Calculated properties

[r2SCAN] Ga-Zn-O in the amorphous phase (Ga:Zn at. ratio 5:1), Ga atom (bonded to 4 O; 3.96 Å from the defect) at interstitial H (charge -1; as H on metal; nearest metals Zn at 1.6 Å, Ga at 1.7 Å, Ga at 3.0 Å, Ga at 3.1 Å and Ga at 3.6 Å) (remark: not checked against measurements; a learned potential made the glass; usually not the lowest form at this charge; without the cell's charged background, about 0.2 eV higher per unit of positive charge; with the core hole its sign may differ): initial-state Ga 1s binding-energy shift (relative to its element's mean in the defect-free film) = 0.08 eV, initial-state Ga 1s binding-energy shift (relative to the same atom without the defect) = 0.03 eV
[r2SCAN] amorphous mixed oxide of indium, gallium and zinc in the atomic proportions 1:4:1, Ga atom (bonded to 4 O; to 5 O without the defect; 2.88 Å from the defect) at interstitial H (charge -1; as a hydroxyl; nearest metals Zn at 2.4 Å, Ga at 2.5 Å, In at 2.6 Å, Zn at 2.7 Å and Zn at 2.7 Å) (remark: not checked against measurements; a learned potential made the glass; it may ionize in a larger cell; metals trap two of the electrons, and in HSE06 such forms are almost never as stable as charge +1; without the cell's charged background, about 0.2 eV higher per unit of positive charge; with the core hole its sign may differ): initial-state Ga 1s binding-energy shift (relative to its element's mean in the defect-free film) = 0.48 eV, initial-state Ga 1s binding-energy shift (relative to the same atom without the defect) = 0.56 eV